{"compound": "NaSr2InCl6", "space_group": "R3", "method": "r²SCAN+rVV10", "average Bader volume per Na atom [Å³]": 9.7, "average Bader volume per Sr atom [Å³]": 19.0, "average Bader volume per In atom [Å³]": 32.3, "average Bader volume per Cl atom [Å³]": 37.0}
{"compound": "TlNbO8P2", "space_group": "P21/c", "method": "r2SCAN", "average Bader volume per Tl atom [Å³]": 30.8, "average Bader volume per Nb atom [Å³]": 9.2, "average Bader volume per P atom [Å³]": 2.8, "average Bader volume per O atom [Å³]": 16.4}
{"compound": "Sc-Ni-Ru-Al compound ScNiRuAl", "space_group": "F-43m", "method": "r2SCAN", "average Bader volume per Sc atom [Å³]": 9.4, "average Bader volume per Ni atom [Å³]": 16.3, "average Bader volume per Ru atom [Å³]": 23.1, "average Bader volume per Al atom [Å³]": 7.7}
{"compound": "barium yttrium manganese selenide BaYMnSe4", "space_group": "P-1", "method": "r²SCAN+rVV10", "average Bader volume per Ba atom [Å³]": 27.0, "average Bader volume per Y atom [Å³]": 15.6, "average Bader volume per Mn atom [Å³]": 12.9, "average Bader volume per Se atom [Å³]": 32.6}